1. Ti2CSi [P63/mmc], +1.5% biaxial strain in the (0001) plane: HISS energy relative to the unstrained cell 7.054 meV/atom, mean in-plane stress, positive in tension 5.712 GPa
2. MgBeZn2Se4 [R3m]: HSE06 formation energy -0.97 eV/atom